Computed values

compound & symmetry & system & method & remark & maximum host-atom displacement Δr_max [Å] \\
\hline
SSc₂Si & Cmcm & neutral Siᵢ defect, 32-atom cell & DFT-r2SCAN & - & 0.979 \\
F₆LiScTl₂ & Fm-3m & neutral Tlᵢ defect, 40-atom cell & DFT-r2SCAN & - & 2.284 \\
ordered Sn₀.₆Si₀.₄ & Imma & neutral Vac_Si defect (site 1 of 2), 30-atom cell & DFT-r2SCAN & - & 2.440 \\
AgRh₄Sn₃Sr₂ & P-4m2 & neutral Arᵢ defect, 30-atom cell & DFT-r2SCAN & - & 0.737 \\
ordered Sc₀.₄Ga₀.₂Al₀.₄N & Imm2 & neutral Nᵢ defect, 50-atom cell & DFT-r2SCAN & - & 0.708 \\
Y2RuCoSi2 & P-4m2 & neutral H interstitial, 24-atom cell & DFT-r2SCAN & - & 0.095 \\
Y2Cu2Ga & C2/m & neutral Y interstitial, 35-atom cell & DFT-r2SCAN & - & 2.382 \\
Ga₃Hf₃Sb₃Ti₇ & P-62m & neutral Sbᵢ defect, 32-atom cell & DFT-r2SCAN & - & 0.327 \\
Ag₄Ga₃MgSr₂ & P-4m2 & neutral Gaᵢ defect, 30-atom cell & DFT-r2SCAN & - & 1.607 \\
InWO4F & C2/m & neutral O vacancy (site 1 of 3), 42-atom cell & DFT-HSE06 & - & 0.566 \\
Ga₅InP₆ & Pm & neutral Liᵢ defect, 24-atom cell & DFT-r2SCAN & - & 0.091 \\
Cu₃F₄H₂O₂ & P2₁/c & neutral Vac_O defect, 44-atom cell & DFT-r2SCAN & not the ground state & 1.526 \\
OTi₅ & C2/c & neutral Oᵢ defect, 36-atom cell & DFT-r2SCAN & - & 0.057 \\
Na2AgSbBr6 & R3 & neutral Na interstitial, 30-atom cell & DFT-r2SCAN & - & 0.341 \\
Cl₆IrLiNa₂ & R3 & neutral Naᵢ defect, 40-atom cell & DFT-r2SCAN & - & 0.181 \\
Cl₆KRb₂Rh & P-3m1 & neutral Rhᵢ defect, 30-atom cell & DFT-r2SCAN & - & 0.851 \\
Na2CdBr4 & Cmmm & neutral Na interstitial, 28-atom cell & DFT-r2SCAN & - & 0.179 \\
Cd₅S₆SeZn₂ & R3m & neutral Seᵢ defect, 42-atom cell & DFT-HSE06 & - & 1.965 \\
In7GaP4As4 & R3m & neutral P interstitial, 48-atom cell & DFT-r2SCAN & - & 0.781 \\
H₃ILiN & P2₁ & neutral Arᵢ defect, 48-atom cell & r2SCAN+D3(BJ) & - & 0.897 \\
ordered PtS₀.₅Se₁.₅ & P3m1 & neutral Hᵢ defect, 24-atom cell & r2SCAN+D3(BJ) & - & 0.466 \\
Ag2GaAlO4 & I-4 & neutral H interstitial, 32-atom cell & DFT-r2SCAN & - & 0.539 \\
BaO₃Sn₂ & Pnna & neutral Snᵢ defect, 24-atom cell & DFT-r2SCAN & - & 1.444 \\
AsScTe & P4/nmm & neutral Scᵢ defect, 24-atom cell & DFT-r2SCAN & - & 0.318 \\